Computed values

| Compound | Space group | Method | Mean distance from Ca to its 11 nearest neighbours [Å] |
|---|---|---|---|
| Na3SrCa2AsSb2 | Amm2 | HSE06 | 3.500 |